Calculated properties

La$_{2}$PtAg$_{3}$ (Pmm2) by PET-OMat-S (machine-learned potential) → frequency of the highest optical mode at Γ in the computed cell 164.3 cm⁻¹
Ge2Si (I41/amd), +2% biaxial strain in the (110) plane by Tersoff (force field) → strain energy 8.023 meV atom⁻¹, ⟨σ$_{∥}$⟩ (tension positive) 2.888 GPa
NbRhPb (F$\bar{4}$3m) by SevenNet-l3i5+D3(BJ) (machine-learned potential) (remark: without LO-TO splitting) → highest optical phonon frequency at Γ 159 cm⁻¹
Mg$_{6}$Hf$_{2}$ZrIn$_{3}$ (C2/m), P = 8 GPa by DFT-r2SCAN → maximum distance from Hf to its first-shell neighbors 3.027 angstrom, ΔV/V$_{0}$ -8.821 %
SrCa3Ag8 (Cm) by DFT-PBEsol → longitudinal sound velocity v$_{l}$ (polycrystalline) 3.549 km/s, transverse sound velocity v$_{t}$ of the polycrystalline aggregate 1.694 km/s, Θ$_{D}$ (elastic) 199.9 K
B5P2As2Sb (R3m) by DFT-PBEsol → compression modulus 141 GPa
Cs$_{2}$LiInF$_{6}$ (P$\bar{3}$m1), under +1.5% shear between [11$\bar{2}$0] and [0001] by DFT-HSE06 → average nearest-neighbor distance 2.289 angstrom, d$_{min}$(Cs–first shell) 3.156 angstrom, maximum distance from Cs to its first-shell neighbors 3.235 angstrom
ScCuPtSn (F$\bar{4}$3m) by DFT-PBEsol → E$_{form}$ -0.70 eV atom⁻¹
TiW$_{3}$CN$_{3}$ (P$\bar{6}$m2) by WC → theoretical band-gap energy 0.00 eV
WPtNi (I4mm) by vdW-DF3-opt1 → average volume per atom 13.7 A^3/atom
PtRhCuAl (P4$_{2}$/mmc) by DFT-r2SCAN → average volume per atom 13.3 A^3/atom
Nb$_{2}$CrCN$_{2}$ (Pm) by AM05 → average volume per atom 9.9 A^3/atom